Simulation summary

r2SCAN meta-GGA gives the Hf-Zr-Pt compound HfZrPt [Pnma, no. 62] a states at Fermi level with spin-orbit coupling of 0.59 per eV per atom and a cohesive energy with spin-orbit coupling of 6.44 eV/atom. r2SCAN meta-GGA gives Sr4GaON3 [Pbca] an energy above hull of 65 meV/atom, a cohesive energy of 4.25 eV/atom and a density of 4.98 g/cm³. Measurements on it find a density of 4.764 g/cm³ (orthorhombic, single crystal, 150 K, calculated from X-ray cell). r2SCAN meta-GGA gives Y3Cu2Sn4 [C2/m] a mean Bader charge (Y) of 1.64 e, a mean Bader charge (Cu) of -0.59 e and a mean Bader charge (Sn) of -0.93 e. r2SCAN meta-GGA gives K3AsF6 [P21/c] a calculated least direct gap of 5.07 eV. r2SCAN meta-GGA gives the La-Cu-Al compound LaCu₃Al₂ [Cmmm, no. 65] a colour CIELAB (L*) of 79, a colour CIELAB (a*) of 0.00, a colour CIELAB (b*) of -1 and a colour CIELAB (C*) of 1. r2SCAN meta-GGA gives ruthenium aluminum boride (Ru₃Al₂B₂) [Cmmm, no. 65] an absorption of a small sphere in water (400 to 700 nm) of 15 μm²/μm³ and an absorption of a small sphere in water (700 to 1350 nm) of 7.1 μm²/μm³. r2SCAN meta-GGA gives the La-Cu-Al compound La₂CuAl₂ [C2/m, no. 12] an electrons per atom (filled shells, La 5d) of 2.3, a band centre from the Fermi level (filled shells, La 5d) of -1.70 eV, an electrons per atom (filled shells, La 4f) of 0.1, a band centre from the Fermi level (filled shells, La 4f) of -1.19 eV, an electrons per atom (filled shells, Cu 3d) of 9.7 and a band centre from the Fermi level (filled shells, Cu 3d) of -3.16 eV. r2SCAN meta-GGA predicts that lanthanum yttrium platinum germanide (LaYPt₂Ge₄) [Immm, no. 71] has a states at the Fermi level per eV per atom of its element (La 5d) of 0.45, a states at the Fermi level per eV per atom of its element (La 4f) of 0.097, a states at the Fermi level per eV per atom of its element (Y 4d) of 0.37, a states at the Fermi level per eV per atom of its element (Pt 5d) of 0.16, a states at the Fermi level per eV per atom of its element (Ge 4s) of 0.031 and a states at the Fermi level per eV per atom of its element (Ge 4p) of 0.23.